Compound & Space group & Case & Functional & Remark & Result \\
\hline
CaP$_2$O$_6$N$_2$H$_6$ & P2$_1$/c, No. 14 & - & r2SCAN+rVV10 & - & density 2.39 g/cm³; energy above competing phases 9 meV/atom; cohesive energy 4.62 eV/atom \\
SrCdHf$_2$O$_6$ & R$\bar{3}$, No. 148 & - & r2SCAN meta-GGA & - & density 7.79 g/cm³; energy above competing phases 56 meV/atom; cohesive energy 6.43 eV/atom \\
Zn$_3$Ga$_6$Ge$_2$SiAs$_3$P$_9$ & Cm, No. 8 & carriers: holes, level: amset, length: 16, thickness: 5, oxide: 1, gates: 2, supply: 0.7, off: -8 & DEVSIM, from AMSET on r2SCAN's bands & - & on-current of the p-type transistor 990 μA/μm \\
Ir$_5$Be$_3$Si$_2$ & R$\bar{3}$m, No. 166 & - & r2SCAN meta-GGA & - & net moment 0.00 μB/atom \\
Mg3Mn(BF4)8 & P2/m & - & HSE06 hybrid DFT & - & computed band gap 7.46 eV \\
Zr$_4$InN & P2/m, No. 10 & - & r2SCAN meta-GGA & - & shear modulus 55 GPa; Young's modulus 143 GPa \\
GdIn$_{17}$As$_6$TeSe$_{35}$ & P1, No. 1 & - & r2SCAN+rVV10 & the magnetic order is undecided & net moment 0.12 μB/atom \\
Sr$_5$GeTe$_3$ (023) surface & Cmcm, No. 63 & - & r2SCAN+rVV10 & may be polar & surface energy 0.57 J/m2 \\
Tl$_2$Hf$_5$TaSb$_3$S$_{18}$ & P321, No. 150 & - & r2SCAN meta-GGA & - & energy of formation -1.19 eV/atom \\
PbLaS & P4/nmm, No. 129 & - & r2SCAN+rVV10 & - & energy of formation -1.57 eV/atom \\
Cu3NbO4 & I23 & - & r2SCAN+U & - & energy of formation -1.54 eV/atom \\
LiRh$_2$O$_4$ (001) surface & Pmn2$_1$, No. 31 & - & r2SCAN meta-GGA & - & surface energy 1.26 J/m2 \\
GdYBi$_{16}$As$_6$Te$_{18}$ & P1, No. 1 & - & r2SCAN+rVV10 & with spin-orbit coupling & energy above competing phases 100 meV/atom \\
TlGa$_{15}$As$_{16}$ (311) surface & I$\bar{4}$3m, No. 217 & - & r2SCAN meta-GGA & - & surface energy 0.87 J/m2 \\
Ta2FeCoGeSb & I212121 & (103) surface, no spin & r2SCAN+rVV10 & - & surface energy 2.80 J/m2 \\
SrZn$_3$Te$_4$ & I$\bar{4}$2m, No. 121 & - & r2SCAN meta-GGA & - & bulk modulus 39 GPa \\
LiVO$_2$(OH)$_2$ & P2$_1$, No. 4 & - & r2SCAN meta-GGA & - & electron self-trapping energy 1.49 eV; depth of the self-trapped electron's level 2.99 eV; depth of the level of an electron self-trapped on V 2.99 eV \\
GdAsO$_3$ (101) surface & Pnma, No. 62 & - & r2SCAN meta-GGA & - & surface energy 0.53 J/m2 \\
(CO2)(TeF6)2 & C2/m & - & r2SCAN+rVV10 & - & volume 13.9 Å³/atom \\
NaTeOF$_5$ (sodium teflate) & P1, No. 1 & - & r2SCAN+rVV10 & - & energy of formation -2.23 eV/atom \\
KMgAlH6 & P-31c & - & r2SCAN meta-GGA & - & hole self-trapping energy 0.65 eV; depth of the self-trapped hole's level 2.18 eV \\
Zr$_6$ReZn$_5$ & Cmmm, No. 65 & - & r2SCAN meta-GGA & - & energy of formation -0.34 eV/atom \\
BaAgAsS$_3$ & P2$_1$3, No. 198 & - & r2SCAN meta-GGA & - & bulk modulus 18 GPa \\
KVO3 & P4mm & (100) surface & r2SCAN+rVV10 & - & ionization energy 4.95 eV \\